First-principles data

[SevenNet-0 (machine-learned potential)] TiSi2C3 (Imm2): shear modulus (VRH average) = 76.26 GPa, aggregate Young's modulus Y (VRH) = 203.1 GPa, ν_VRH = 0.332, v_L (polycrystal) = 9.390 km s⁻¹, shear sound speed (polycrystalline) = 4.713 km s⁻¹, θ_D from the mean sound velocity = 701.5 K